DFT results

compound  space group  case  functional  remark  total spin magnetic moment of the cell [μB]  largest local magnetic moment (spin contribution) [μB]
orthorhombic vanadium hafnium titanium oxide V4HfTiO10  Amm2  nitrogen at the oxygen position (N_O) (next to 1 Hf and 2 V), 1 in 30  r2SCAN+D3(BJ)-ATM  -  23  1.618
rhombohedral magnesium chromium cobalt sulfide Mg2CrCo3S8  R-3m  neutral chromium-on-cobalt antisite defect (CrCo), 28-atom cell  PBEsol  not the ground state  9  2.671